DFT results

N in-diffusion at Si-terminated ZrSi2(021), axes c < a < b, the most weakly bound atom of an adsorbed layer of 4.9 N atoms/nm² (3 per cell), with the others left on the surface, from its most stable site up to 2.58 Å deep to that 2.58 to 5.16 Å deep by BEEF-vdW + harmonic transition-state theory on rescaled rev-vdW-DF2 geometries and vibrations (remark: not checked against measurements; a lower route may have been missed) => log10 of the rate coefficient in 1/s at 200 °C -12.0, log10 of the rate coefficient in 1/s at 300 °C -7.6, log10 of the rate coefficient in 1/s at 400 °C -4.5
a-SiC:H with 42 at.% H (modeled as Si40C44H60), reaction Si-CH3 + H2S → Si-SH + CH4 of one molecule with one Si-CH3 bond, one 1.87 Å Si–C bond chosen for a low transition state, attacked Si bonded to 1 H and 3 C, leaving C bonded to 3 H and 1 Si at 107°, 112° and 114° to the bond by transition-state theory on r²SCAN+rVV10 (remark: not checked against measurements; the glass is a bond-switching model; may be several orders of magnitude too high; no tunnelling or back reaction) => decadic logarithm of the rate coefficient in s⁻¹ for a molecule in the site neighbouring the bond at 25 °C -18.6, log₁₀ k_eff (effective rate per bond in s⁻¹, equilibrium with 1 bar gas, 25 °C) -26.9
P diffusion into the Mo(111) surface, 1.9 P nm⁻², incorporation from the most stable surface site into the most stable subsurface site (2.15–4.3 Å deep) by r²SCAN+rVV10 + harmonic transition-state theory on rescaled rev-vdW-DF2 geometries and vibrations (remark: not checked against measurements; run without spin, though it may be magnetic; the saddle leads to a state with a displaced host atom) => log10 of the rate coefficient in 1/s at 200 °C -53.9, log10 of the rate coefficient in 1/s at 300 °C -42.5, log10 of the rate coefficient in 1/s at 400 °C -34.4
amorphous phase of SrTiO3, reaction Sr-O + H2 → Sr-H + H-O of one molecule with one Sr-O bond, at one typical 2.36 Å bond of the attacked SrO8 unit, leaving-group O attached to 1 Ti and 3 Sr, its other bonds at 102°, 110° and 118° to this one by transition-state theory on r²SCAN+rVV10 (remark: not checked against measurements; a learned potential made the glass; other bonds change too; may be several orders of magnitude too high; the search is unsure in glasses with a metal; reducing the cations instead may be far more favourable; includes the molecule's move from another atom, where it may react more easily; the attacked bond doesn't fully break; no tunnelling or back reaction) => decadic logarithm of the rate coefficient in s⁻¹ for a molecule in the site neighbouring the bond at 25 °C -15.9